DFT results

Task: estimate the rev-vdW-DF2//r2SCAN+rVV10 result for the reaction N-H* + B(NMe2)3 → N-B(NMe2)2* + HNMe2 (first ligand exchange) on β-Si3N4(0001) with 6.0 NH2 and 6.0 NH per nm² (1.50 nm² cell) (remark: not checked against measurements).
Answer: adsorption energy before reaction (negative if bound) -0.70 eV, reaction energy (from the separated reactants to the separated products) 0.03 eV, reaction energy (from the separated reactants to the adsorbed products, before desorption) -0.29 eV and desorption energy of the gaseous product 0.32 eV

Q: What does r²SCAN give for cubic SiC (3C, F-43m) with 3.12% of the carbon atoms replaced by magnesium (1.5×10²¹ cm⁻³) (periodically repeated neutral impurity with 3m point symmetry, at the pure host's r2SCAN lattice constants) (remark: not checked against measurements; another form is close in energy, and other methods may prefer it)?
A: The mean nearest-neighbor distance of Mg is 2.268 Å, the shortest nearest-neighbor distance of Mg is 2.100 Å, the longest nearest-neighbor distance of Mg is 2.776 Å, the displacement of Mg from the lattice site is 1.38 Å, the mean nearest-neighbor distance of the replaced atom in the undoped host is 1.887 Å and the mean linear lattice strain if the cell were freed is 0.584 %.

Task: estimate the LDA + Kubo-Greenwood on PBEsol geometries result for a random distribution of Ti on the Al sublattice of tetragonal Al$_3$Ti (I4/mmm) (D022 structure, 3.1 per 100 lattice sites (4% of the Al sites), ferromagnetic starting moments, static lattice, direction-averaged, two-current model with spin channels in parallel) (remark: spin mixing could raise it; relaxed without spin).
Answer: residual resistivity 79.0 μΩ cm and residual resistivity per defect concentration 25 μΩ cm per % of sites

Task: estimate the PBEsol on HSE06 geometries result for the C$_{O}$–K$_{i}$ center in alpha-quartz SiO$_2$ (P3$_2$21) (charge +1, spin 1, about C1 symmetry, nucleus: Si with 4 O at 1.61 to 1.62 Å, 4.32 Å from the atom with the most spin).
Answer: net spin on the atom (in its Voronoi cell) 0.003 electrons